DFT results

Q: What does HSE12 give for rock-salt indium monoarsenide (Fm-3m)?
A: The computed band gap is 0.00 eV.
Experimentally, InAs (F-43m) has a band gap of 0.35 eV (300 K).

Q: What does SCAN give for Li<sub>2</sub>RuIrNi<sub>2</sub>Ga<sub>2</sub> (P-4m2) (periodic 1/1 multilayer)?
A: The density of states within about 0.4 eV of the Fermi level is 0.543 states/eV per atom.